Within r2SCAN+rVV10, Mg$_{4}$BAsSe$_{4}$ (No. 186) is found to have a volume of 19.2 Å³/atom.
AlZnMgYSe$_{5}$ (No. 156) was studied in optB86b-vdW, where its volume equals 24.6 Å³/atom.
IrCoTi$_{4}$ (No. 125) was studied in DFT (r2SCAN), where its volume equals 15.8 Å³/atom.
Within DFT (r2SCAN), CrLu$_{3}$Pr$_{3}$SbTe (No. 174) is found to have a volume of 29.1 Å³/atom.
TaNb2O5 (P-1) was studied in DFT (r2SCAN), where its volume equals 12.9 Å³/atom.
Within DFT (r2SCAN), ScZnO$_{2}$ (No. 156) is found to have a volume of 12.5 Å³/atom.
InW2N5 (Cccm) was studied in DFT (r2SCAN), where its volume equals 20.8 Å³/atom.
Within r2SCAN+rVV10, MoNSeO7 (P-1) is found to have a volume of 13.9 Å³/atom.
Ti3NbAs5 (Cm) was studied in r2SCAN+rVV10, where its volume equals 17.7 Å³/atom.
NiTi$_{5}$N (No. 12) was studied in DFT (r2SCAN), where its volume equals 14.2 Å³/atom.
CaIn2Sb2 (R-3m) was studied in r2SCAN+rVV10, where its volume equals 31.8 Å³/atom.
Within DFT (r2SCAN), GaSiO2(BO3) (P21/c) is found to have a volume of 11.1 Å³/atom.
Within r2SCAN+U, VSrF$_{4}$ (No. 36) is found to have a volume of 14.3 Å³/atom.
CoYSr$_{2}$O$_{5}$ (No. 62) was studied in r2SCAN+U, where its volume equals 15.3 Å³/atom.
SnNi$_{4}$As$_{3}$ (No. 63) was studied in DFT (r2SCAN), where its volume equals 14.8 Å³/atom.
Within r2SCAN+rVV10, ZnGaPO (P21) is found to have a volume of 15.9 Å³/atom.